Calculated properties

orthorhombic Cu7Se4 (space group Pnma)
functional: r2SCAN meta-GGA
bulk modulus: 78 GPa

tetragonal Pb26CrSe27 (space group I4/mmm)
functional: r2SCAN meta-GGA
bulk modulus: 50 GPa